First-principles data

HSE06-D3(BJ)//r2SCAN+rVV10 with a CCSD(T) cluster correction predicts that the reaction Si-H* + SiH2Me2 → Si-SiHMe2* + H2 (ligand exchange on a hydrogen-ended surface) on Si(100)-(2×1):H (one H per dimer atom) (calculated in a cell of 1.18 square nanometers) (remark: not checked against measurements) has an energy of adsorption of the unreacted species (exothermic taken as negative) of -0.35 eV, a reaction energy from separated reactants to separated products of -0.26 eV, a reaction energy ΔEr before product desorption, referenced to the separated reactants of -0.29 eV and a gaseous product desorption energy of 0.03 eV. HSE06-D3(BJ)//r2SCAN+rVV10 with a ωB97M-V cluster correction gives the etch step (*O)3Si(OH) + HCl(g) → (*O)2SiCl(OH) + *OH (HCl breaking the Si-O back bond) on α-quartz SiO2(10-10) surface with 7.6 vicinal Si-OH groups per nm² (computational cell spanning 1.31 nm² in the surface plane) (remark: not checked against measurements) an adsorption energy of the pre-reaction complex (negative if exothermic) of -0.40 eV and an E(product) − E(separated reactants) of 1.08 eV.